Simulation summary

Within r2SCAN, a Zn atom (bonded to 4 O; 3.48 Å from the defect) at interstitial H (charge -1; as H on metal; nearest metals Zn at 1.7 Å, Zn at 1.7 Å, Zn at 2.6 Å, Zn at 2.6 Å and Zn at 2.7 Å) in indium zinc oxide (amorphous, 1 In per 3 Zn) (remark: such values missed their lab check; a learned potential made the glass; usually not the lowest form at this charge) is found to have a quadrupole coupling C_Q of ⁶⁷Zn of 16.2 MHz and a field-gradient asymmetry η of 0.46.
A free-standing 1.76 nm thick (001) film of TaAs (space group I41md) (12 atomic layers, unlike faces with the top one Ta-terminated, 300 K, current along the more conductive in-plane <100> axis) was studied in RPBE on rescaled r2SCAN geometries (remark: not checked against measurements), where its ballistic conductance per width (Fermi level shifted by -0.2 eV) equals 8.93 G₀/nm, its ballistic conductance per width (Fermi level shifted by -0.1 eV) equals 8.15 G₀/nm, its ballistic conductance per width (Fermi level shifted by +0.1 eV) equals 5.26 G₀/nm and its ballistic conductance per width (Fermi level shifted by +0.2 eV) equals 4.85 G₀/nm.
Within HSE06, the Zn interstitial (Zn_i) in α-quartz SiO2 (minimum-energy geometry along the jump path) (remark: not checked against measurements) is found to have a relaxation volume (charge +2, Fermi level at the valence band top) of 3.7 Å³ and a relaxation volume (charge +2, Fermi level at the conduction band bottom) of 37.4 Å³.
Within r2SCAN, TiN (space group Fm-3m) (under (110)[001] shear, all other stress components relaxed) (remark: past the first instability in r2SCAN) is found to have a stiffness of the softest long-wavelength acoustic wave (at 31.5% shear strain) of 10.2 GPa and a stiffness of the softest long-wavelength acoustic wave (at 35% shear strain) of -14.9 GPa.
Within ωB97X-D3(BJ), gaseous Zn(OAc)2⁺ (doublet, rearranged, cation of: bis(acetato)zinc) is found to have a Hirshfeld charge on the Zn atom of 0.76 e and a Hirshfeld spin population on the Zn atom of 0.00.
Within optB88-vdW//rev-vdW-DF2, Mo(NH2)(CO)4* dissociation to Mo(NH2)(CO)3* + CO* on β-Mo2N(001) (Mo/N termination) (remark: the same calculation in rev-vdW-DF2 missed its lab check) is found to have an activation barrier from the adsorbed reactant of 0.13 eV.
the reaction TiH2F2(g) + e⁻ → TiHF2(g) + H⁻(g) was studied in CCSD(T)//ωB97X-D3(BJ) (remark: not checked against measurements), where its thermochemical threshold energy at 0 K equals 1.72 eV.
scission of surface-bound CH2NH2 into surface-bound CH2 and NH2 on Cu(111) was studied in rev-vdW-DF2 (remark: not checked against measurements), where its reaction energy (each species adsorbed separately) equals 0.54 eV.
Within B3LYP-D4/C-PCM with 12 explicit outer waters, aqueous CN⁻ (singlet; ligand, in any protonation state: cyanide) is found to have a mean number of hydrogen bonds donated to the outer waters of 0.0 and a mean number of hydrogen bonds accepted from the outer waters of 3.7.
Within PBEsol (partly with r2SCAN force constants) + T-matrix and Boltzmann transport, a Sc substitutional on Si (Sc_Si) in β-Si3N4 (charge state -1, free-carrier scattering neglected, defect concentration 1 × 10²⁰ cm⁻³, directionally averaged) (remark: the same calculation in r2SCAN missed its lab check on dopants that give free carriers; the defect's scattering is probably a little low; this method makes the pure crystal's conductivity far too high) is found to have a lattice thermal conductivity at 200 K of 92.6 W/(m K), a lattice thermal conductivity at 400 K of 53.9 W/(m K) and a lattice thermal conductivity at 600 K of 39.2 W/(m K).
Within r2SCAN, W (space group Im-3m) (in compression along [100], other stresses relaxed) is found to have a transverse strain (perpendicular to the load and to [010], at 10.9% compressive strain) of 4.0 %, a transverse strain (perpendicular to the load and to [010], at 12% compressive strain) of 4.8 % and a transverse strain (perpendicular to the load and to [010], at 14% compressive strain) of 7.1 %.
Within r2SCAN, an In atom (bonded to 5 O; to 6 O without the defect; 2.56 Å from the defect) at an O vacancy (charge +2; the missing O was bonded to 2 In and 1 Ga; nearest metals Ga at 2.4 Å, In at 2.6 Å, Ga at 3.2 Å, In at 3.3 Å and Zn at 3.4 Å) in amorphous phase of In-Ga-Zn-O with 3:1:2 cation stoichiometry (remark: such values missed their lab check, which had only other elements; a learned potential made the glass; the sign means little, as η is near 1) is found to have a quadrupole coupling C_Q of ¹¹⁵In of 173 MHz and a field-gradient asymmetry η of 0.90.